crystal, space group, system, functional, wire-grid polarizer extinction ratio at 193 nm [dB], optical transmission through the wire-grid polarizer (WGP) at 193 nm [%]
wolframite-type gallium niobate, -, -, "Meep, on r2SCAN with the gap of HSE06", 35.1, 24
trigonal Mg3Se4, "P-3m1, #164", "gap: G0W0, wavelength: 193, period: 100, width: 30, height: 150", "Meep, on r2SCAN+rVV10 with the gap of G₀W₀@r2SCAN", 35.8, 13
Bi4Te3S3, R3m, -, "Meep, on r2SCAN with the gap of HSE06", 5.8, 20
rhombohedral rhenium tribromide, "R-3m, #166", -, "Meep, on r2SCAN with the gap of HSE06", 24.0, 30
triclinic Gd4Sc4W3MoO24, "P1, #1", "gap: HSE06, wavelength: 193, period: 100, width: 30, height: 150", "Meep, on r2SCAN with the gap of HSE06", 39.9, 29
spinel tin nitride, -, -, "Meep, on r2SCAN with the gap of HSE06", 45.7, 16
trigonal Mg19Zn8N18, "P31m, #157", -, "Meep, on r2SCAN with the gap of HSE06", 29.4, 28
rhombohedral Cs4Dy3BiSe2S6, "R-3m, #166", -, "Meep, on r2SCAN with the gap of HSE06", 39.0, 27
tetragonal lanthanum oxytelluride, "I4/mmm, #139", "gap: G0W0, wavelength: 193, period: 100, width: 30, height: 150", "Meep, on r2SCAN+rVV10 with the gap of G₀W₀@r2SCAN", 29.5, 27
orthorhombic FePdP, "Pnma, #62", -, "Meep, on r2SCAN", 27.6, 28
γ-copper(I) iodide, "F-43m, #216", -, "Meep, on r2SCAN+rVV10 with the gap of HSE06", 40.8, 28
zincblende cadmium telluride, -, -, "Meep, on r2SCAN+rVV10 with the gap of HSE06", 25.1, 29
orthorhombic CdZn2TeIBr3, "C2221, #20", -, "Meep, on r2SCAN with the gap of HSE06", 43.8, 27
monoclinic RbGaS2, "C2/c, #15", -, "Meep, on r2SCAN with the gap of HSE06", 36.7, 23
Y2SnS4, R-3m, -, "Meep, on r2SCAN with the gap of HSE06", 17.5, 29
Nd2Cd6Se9, P-31m, -, "Meep, on r2SCAN with the gap of HSE06", 31.2, 27
monoclinic Cd2Sb2O4IBr, "Pm, #6", -, "Meep, on r2SCAN+rVV10 with the gap of HSE06", 35.2, 24
triclinic Mg5ZrTa2N8, "P-1, #2", -, "Meep, on r2SCAN with the gap of HSE06", 42.5, 27
orthorhombic zinc tin nitride, "Pna21, #33", -, "Meep, on r2SCAN+rVV10 with the gap of HSE06", 35.6, 27
tetragonal Mg2Hg2Te3I2, "I-4m2, #119", "gap: G0W0, wavelength: 193, period: 100, width: 30, height: 150", "Meep, on r2SCAN+rVV10 with the gap of G₀W₀@r2SCAN", 31.9, 26
trigonal CaMgZn4N4, "P-3m1, #164", -, "Meep, on r2SCAN with the gap of HSE06", 38.0, 26
hexagonal Ta5Se8, "P63/mmc, #194", "gap: HSE06, wavelength: 193, period: 100, width: 30, height: 150", "Meep, on r2SCAN+rVV10", 27.1, 29
IrGe, Pnma, "gap: HSE06, wavelength: 193, period: 100, width: 30, height: 150", "Meep, on r2SCAN", 27.1, 32
BiScCl6, R3, "gap: G0W0, wavelength: 193, period: 100, width: 30, height: 150", "Meep, on r2SCAN with the gap of G₀W₀@r2SCAN", 18.1, 33